DFT results

Q: What does PBEsol ΔSCF on r2SCAN geometries give for Ca on Hf's site next to N on O's site in monoclinic HfO2 (space group P21/c) (charge +3, on the O site with 3 Hf at 2.04 to 2.14 Å, atom: Ca with 6 O at 2.17 to 2.43 Å, part of the defect) (remark: such values missed their lab check, which had only other elements)?
A: The Ca 2p core-level binding energy shift relative to substitutional Ca on the Hf site in charge state -2 is 1.76 eV.

Q: What does HSE06 ΔSCF on r2SCAN geometries give for As on N's site next to Ca on Ga's site in wurtzite GaN (space group P63mc) (charge +3, atom: Ca with 6 N at 2.21 to 2.49 Å, 4 Ga at 2.47 to 2.82 Å and 1 As at 2.62 Å, part of the defect) (remark: such values missed their lab check, which had only other elements)?
A: The Ca 2p core-level binding energy shift relative to substitutional Ca on the Ga site in charge state -1 is 1.83 eV.

Q: What does r2SCAN ΔSCF give for the calcium-copper pair (Ca<sub>Al</sub>–Cu<sub>i</sub>) in corundum (Al<sub>2</sub>O<sub>3</sub>) (charge 0, atom: Ca with 6 O at 2.06 to 2.40 Å, part of the defect) (remark: such values missed their lab check, which had only other elements)?
A: The Ca 2p core-level binding energy shift relative to substitutional Ca on the Al site in charge state -1 is 0.65 eV, the initial-state contribution to the Ca 2p core-level shift relative to substitutional Ca on the Al site in charge state -1 is 0.74 eV and the Ca 2p XPS shift due to final-state effects (referenced to calcium substituting for aluminum in the -1 charge state) is -0.09 eV.

Task: estimate the r2SCAN ΔSCF result for the calcium-fluorine pair (CaZr–FO) in baddeleyite (ZrO<sub>2</sub>) (charge -1, on the O site with 3 Zr at 2.05 to 2.16 Å, atom: Ca with 6 O at 2.20 to 2.39 Å and 1 F at 2.24 Å, part of the defect) (remark: such values missed their lab check, which had only other elements).
Answer: Ca 2p core-level binding energy shift relative to substitutional Ca on the Zr site in charge state -2 0.45 eV, initial-state contribution to the Ca 2p core-level shift relative to substitutional Ca on the Zr site in charge state -2 0.40 eV and Ca 2p XPS shift due to final-state effects (referenced to calcium substituting for zirconium in the -2 charge state) 0.05 eV